crystal; space group; system; functional; remark; result
KCd(CO₃)F; P-6c2, No. 188; -; r²SCAN; signs depend on the cell's orientation; electro-optic coefficient r22 -3.32 pm/V
Y₃GaO₆; Cmc2₁, No. 36; at a temperature of 300 K; r²SCAN; -; "lattice thermal conductivity κL in the a direction 5.6 W/mK; b-direction phonon thermal conductivity kph 4.3 W/mK; κph ∥ c 7.2 W/mK"
Cd₃ZnTe₄; P-43m, No. 215; -; r²SCAN; -; "Frohlich mass (hole) 0.57 m0; electron Fröhlich mass 0.098 m0"
BaAg₂SiF₈; P2/m, No. 10; -; r²SCAN; -; static εr 8.2
ZnBe₂Se₃; Cc, No. 9; holes; r2SCAN + SOC; -; "peak thermoelectric power factor per relaxation time at room temperature 7.4 ×10¹⁰ W/(m K² s); peak thermoelectric power factor per relaxation time at 600 K 26 ×10¹⁰ W/(m K² s); peak thermoelectric power factor per relaxation time at 900 K 49 ×10¹⁰ W/(m K² s)"
Sr₄FeMoO₈; C2/m, No. 12; -; r2SCAN+U and HSE06; -; frequency of the highest polar LO mode 795 cm^-1
ditungsten nitride; P6₃/mmc, No. 194; N 1s core level, reference: TiN, in space group 225; r²SCAN; -; "binding energy below the Fermi energy 398.05 eV; XPS chemical shift 0.88 eV; initial-state core-level shift 0.84 eV; final-state part of the XPS binding energy shift 0.04 eV"
K₃LiSi₄; Pnma, No. 62; -; r²SCAN; -; static εr 11.3